r2SCAN run on tetragonal Hf2N2O (space group I4/mmm, #139), neutral N interstitial, supercell of 25 atoms finished: net spin magnetisation per cell = 1 μ_B
PBE run on tetragonal HfO8Si2Ti (space group I-4m2, #119), N-on-O substitution (site 2 of 2), 1 out of 24 finished: net spin magnetisation per cell = 1 μ_B, max. atomic spin moment ms = 0.508 μ_B
PBEsol+D3(BJ) run on trigonal GaIn2N3 (space group P3m1, #156), Mg-on-In substitution (site 2 of 2), with 25% magnesium (remark: doubtful) finished: net spin magnetisation per cell = 0.000 μ_B, max. atomic spin moment ms = 0.000 μ_B
vdW-DF-cx run on trigonal NbS2Se2V (space group P3m1, #156), Br-on-Se substitution (next to 3 Nb), 1 out of 8 (remark: doubtful) finished: net spin magnetisation per cell = 3.125 μ_B
RPBE run on Ge3Si3N8 (space group Pm), neutral Ge vacancy (site 2 of 3), 28-atom cell finished: net spin magnetisation per cell = 3.998 μ_B, max. atomic spin moment ms = 0.892 μ_B
PBE+D3(BJ) run on trigonal Ga3InTe4 (space group P3m1, #156), Cl-on-Te substitution (site 2 of 4), with 6.25% chlorine (remark: doubtful: the moment doesn't fit the electron count, so bands are partly filled on this k-mesh) finished: net spin magnetisation per cell = 0.712 μ_B, max. atomic spin moment ms = 0.045 μ_B
PW91 run on zinc-blende GeSi, neutral Ge-site vacancy, supercell of 32 atoms (remark: doubtful: the moment doesn't fit the electron count, so bands are partly filled on this k-mesh) finished: net spin magnetisation per cell = 0.663 μ_B, max. atomic spin moment ms = 0.038 μ_B
vdW-DF-C09 run on monoclinic Hf3Se8Zr (space group P2/m, #10), neutral Se-site vacancy (site 4 of 4), supercell of 24 atoms (remark: doubtful: the moment doesn't fit the electron count, so bands are partly filled on this k-mesh) finished: net spin magnetisation per cell = 1.413 μ_B, max. atomic spin moment ms = 0.359 μ_B
r2SCAN run on orthorhombic Cl2Mn (space group Ccce, #68), Cu-on-Mn substitution, 1 out of 8 finished: net spin magnetisation per cell = 4 μ_B, max. atomic spin moment ms = 4.389 μ_B
LDA run on zircon-type BO4Ta, Cd-on-B substitution, 1 out of 6 finished: net spin magnetisation per cell = 0.935 μ_B, max. atomic spin moment ms = 0.144 μ_B
PBE run on monoclinic Al2GaInN4 (space group Pm, #6), Mg-on-Ga substitution, 1 out of 4 (remark: doubtful) finished: net spin magnetisation per cell = 0.303 μ_B, max. atomic spin moment ms = 0.023 μ_B
LDA run on triclinic BH8NaO7 (space group P-1, #2), neutral H-site vacancy (site 2 of 8), supercell of 34 atoms finished: net spin magnetisation per cell = 1 μ_B, max. atomic spin moment ms = 0.573 μ_B